DFT results

4H-SiC(0001) with each outermost Si atom capped by a single OH, reaction O-H* + Hf(OtBu)4 → O-Hf(OtBu)3* + tBuOH (Hf(OtBu)4 = tetrakis(tert-butoxo)hafnium), 1.80 nm² surface unit cell / r2SCAN+rVV10 (remark: on the hexagonally stacked one of this polytype's two terraces) / atoms-in-molecules (AIM) charge of the reacting Hf atom at the transition state: 2.72 e
Mo(110), with half a layer of O in threefold hollows (2×1), reaction Hf(NEtMe)4 → C12H31HfN4* + H* (by C-H scission, on the surface's metal atoms; Hf(NEtMe)4 = tetrakis(ethylmethylamido)hafnium), 1.12 nm² cell / r2SCAN+rVV10 (remark: this method missed its lab check on barriers; crowded by its periodic images; other bonds change too) / activation barrier from the adsorbed state: 0.47 eV / transition-state energy referenced to the reactants at infinite separation: -2.46 eV
bare (111) face of copper, (2,4-dimethylpentadienyl)(ethylcyclopentadienyl)ruthenium adsorbed on a full inhibitor layer of acetic acid (bound by AcOH → C2H3O2* + ½ H2; 6.7 per nm²), less one molecule per cell,, 1.48 nm² surface unit cell / transition-state theory on r2SCAN+rVV10 (remark: not checked against measurements; with estimated vibrations) / molecular desorption activation energy from the local Arrhenius slope at 250 °C: 0.65 eV / log10 of the prefactor of molecular desorption in s⁻¹ at 250 °C: 18.9 / log10 k_des (k_des in s⁻¹) for desorption of the intact molecule at 150 °C: 11.2 / log10 k_des (k_des in s⁻¹) for desorption of the intact molecule at 250 °C: 12.7
non-crystalline HfO2 with 6.7 surface OH groups per square nanometer, reaction [C4H9S]* + HfCp(OMe)3 → OMe* + [C4H9S]Hf(C5H5)(OMe)2 (HfCp(OMe)3 = (cyclopentadienyl)trimethoxohafnium) at a full inhibitor layer of butanethiol (bound by BuSH + OH* → C4H9S* + H2O; 3.3 per nm²), 1.19 nm² surface unit cell / ωB97M-V//r2SCAN+rVV10 (remark: not checked against measurements; in the adsorbed product the ligand only bridges to the surface; one patch of a glass that a learned potential made) / energy change of reaction from isolated reactants to adsorbed products: -0.90 eV